rhombohedral Fe1 Ir3 Sm2 (space group R$\bar{3}$m, No. 166), neutral Fe vacancy ($\mathrm{V_{Fe}}$) | r2SCAN (remark: 4f moments left out) | net magnetic moment of the vacancy supercell relative to the pristine supercell: 3.03 μB
orthorhombic As2 Mn1 Ru1 (011) surface (space group Pmn2$_{1}$, No. 31) | r2SCAN (remark: on the first side of (011), O next to Mn, H to As) | activation barrier E$_{a}$ for H$_{2}$O(ads) dissociation calculated with the r2SCAN functional: 0.76 eV | r2SCAN E$_{act}$ for surface dissociation of H$_{2}$O (gas-phase initial state): 0.18 eV | E$_{TS}$(H$_{2}$O dissociation, r²SCAN): 0.178 eV
Mn3Os2Si3 (space group P63/mcm) | r2SCAN | ρ$_{calc}$: 9.46 g/cm^3 | decomposition energy (negative if stable): 151 meV atom⁻¹ | cohesive energy: 5.19 eV/atom | D(E$_{F}$): 0.44 per eV per atom
monoclinic Al3 N4 Y1 (space group Cm, No. 8), Al-site Cu ($\mathrm{Cu_{Al}}$) | the study of a defect (r2SCAN, against HSE06's band edges) | ΔH$_{f}$ of the defect at E$_{F}$ = E$_{VBM}$ + E$_{g}$/2 in its most favorable growth limit: 2.49 eV
Zn16MnHf15O48 (space group R3) | r2SCAN | K$_{0}$: 193 GPa
Zr33Te31 (space group Cm), no spin | r2SCAN | average volume per atom: 24.8 A^3/atom
monoclinic Ba1 Ca7 Ge16 O40 (space group Cm, No. 8) | r2SCANh | average volume per atom: 11.0 A^3/atom
orthorhombic As1 Cu1 Ge1 Se1 (space group Pca2$_{1}$, No. 29) | r2SCANh | calculated min. direct gap: 0.69 eV | bandgap calculated with spin–orbit coupling (SOC): 0.64 eV | ρ$_{calc}$: 5.57 g/cm^3 | decomposition energy (negative if stable): -8 meV atom⁻¹
orthorhombic Nb1 Sn1 Ti2 (space group Cmcm, No. 63), N interstitial ($\mathrm{N_{i}}$) | r2SCAN | E$_{bind}$ (single N interstitial): 3.34 eV | V(host + one N atom) − V(host): 5.2 Å3 | change in total magnetic moment of the cell on adding one N atom: 0.00 μB
zircon-type ZrSiO$_{4}$ | r2SCAN | hole polaron level above the VBM: 1.26 eV | self-trapped hole (STH) binding energy: 0.32 eV
monoclinic Ga2 O6 Sr3 (space group C2/m, No. 12) | r2SCAN | electronic part of the relative permittivity at the r²SCAN level: 3.62
cubic nickel orthotitanate (Ni$_{2}$TiO$_{4}$) (space group Fd$\bar{3}$m, No. 227), (100) face | r2SCAN | surface energy σ: 1.49 J/m2
tetragonal Ag1 O1 Rb1 (space group I4/mmm, No. 139) | HSE06 | calculated VBM–CBM gap: 2.79 eV
Li3Rh2Ga3 (space group R3m) | r2SCAN | magnetic moment: 0.00 μ_B/atom
monoclinic Ca2 Mn1 O6 Ta1 (space group P2$_{1}$/m, No. 11) | r2SCAN | magnetic moment: 0.00 μ_B/atom
cubic Bi1 Co16 Si15 (space group Fm$\bar{3}$m, No. 225) | r2SCAN | maximum on-site magnetic moment: 0.97 μB | spontaneous magnetization: 0.45 T | abs(P(E$_{F}$)): 58 % | energy of the lowest non-ferromagnetic order relative to the ferromagnetic state: 6 meV per magnetic atom
rock-salt yttrium bismuthide (space group Fm$\bar{3}$m, No. 225) | PBEsol | shear elastic modulus: 33 GPa | Young's modulus (Y): 84 GPa
24R-SiC (space group R3m), Cd on Si's site | the study of a defect (r2SCAN, along one configuration coordinate) | defect emission linewidth (FWHM) at T = 300 K: 0.33 eV | Huang-Rhys factor of the defect: 2.3
CdZnTe2 (space group I-42d), interstitial F | r2SCAN+rVV10 (remark: may include the filling of a band) | E$_{bind}$ (single F interstitial): 1.99 eV
cubic Fe17 Mn12 (space group I$\bar{4}$3m, No. 217) | r2SCAN | maximum on-site magnetic moment: 3.05 μB | spontaneous magnetization: 1.49 T | abs(P(E$_{F}$)): 37 % | energy of the lowest non-ferromagnetic order relative to the ferromagnetic state: -98 meV per magnetic atom
Ba2AuZn3 (space group Cm) | r2SCAN | magnetic moment: 0.00 μ_B/atom
rhombohedral Ga1 Ir3 Tb2 (space group R$\bar{3}$m, No. 166) | r2SCAN (remark: 4f levels left out) | calculated VBM–CBM gap: 0.00 eV
tetragonal Hf1 Mg2 O4 (space group P4$_{1}$22, No. 91) | r2SCAN | enthalpy of formation: -3.28 eV/atom
SrNi4Sn2 (space group I4/mcm) | r2SCAN | ρ$_{calc}$: 7.84 g/cm^3 | decomposition energy (negative if stable): 17 meV atom⁻¹ | cohesive energy: 4.13 eV/atom | D(E$_{F}$): 0.66 per eV per atom